H4MnO2BrCl [Cm, No. 8]
functional: MS2
magnetic moment per atom: 0.56 Bohr magnetons per atom

CoLi2Se2 [P-4m2, No. 115]
functional: HSEsol
remark: not the ground state
magnetic moment per atom: 0.60 Bohr magnetons per atom